At the WC level, WTeMo2O12 (Cm, No. 8) (remark: doubtful: it includes the strain energy of another functional's geometry) shows an energy of mixing ΔE_mix (reference states: WMoO6 and TeMoO6, both in space group Cmm2) of 0.056 meV per atom.